DFT-PBEsol gives NaPbAs [No. 131] a density of states within about 0.2 eV of the Fermi level of 0.281 states/eV per atom.